Computed values

PBEsol+DMFT predicts that PbRu2S6 in P-31m (at 4 GPa) has a maximum PM-phase persistent d-shell moment of 0.000 μB and a max. instantaneous d moment of 1.362 μB.
PBEsol+DMFT predicts that zeta-FeZn$_{13}$ (biaxially strained by -1.2% in the (001) plane) has a maximum PM-phase persistent d-shell moment of 0.305 μB, a max. instantaneous d moment of 1.634 μB and a quasiparticle mass renormalisation of 1.221.